When Ti diffusion along the Σ11 (332)[1-10] symmetric tilt grain boundary in bcc Mo is calculated with DFT (PBEsol) (remark: the same calculation in r2SCAN missed its lab check), the solute segregation energy from the preferred site in bulk molybdenum (negative for binding) is 0.10 eV.